Simulation summary

Task: estimate the MACE-MPA-0 (machine-learned potential) result for CoNiAl5 (space group Cm) (remark: without LO-TO splitting).
Answer: highest optical phonon frequency at Γ 383 cm⁻¹